Simulation summary

| compound | space group | theory | remark | conduction-band effective mass [m_e] |
|---|---|---|---|---|
| ScIn2YN4 | R3m | DFT-LDA | - | 0.35 |
| RbNaPtF6 | P312 | r2SCAN+SOC | doubtful | 6.54 |